First-principles data

Compound & Symmetry & Functional & Cell parameter a [angstrom] & c lattice constant [angstrom] & Calculated density [g cm⁻³] & Average nearest-neighbor distance [angstrom] & Mean bond length at the Mo site for 6-fold coordination [angstrom] \\
\hline
TiMoSe4 & P-6m2, hexagonal & r²SCAN+D3(BJ) & 3.386 & 12.81 & 6.000 & 2.542 & 2.544 \\